Computed values

When Pb incorporated on the Ge sublattice in alpha-germanium monotelluride (R3m) is calculated with HSE06, the distance from the Pb atom to its nearest neighbour, Te (charge 0) is 3.04 Å and the displacement of the Pb atom from the lattice site (charge 0) is 0.10 Å.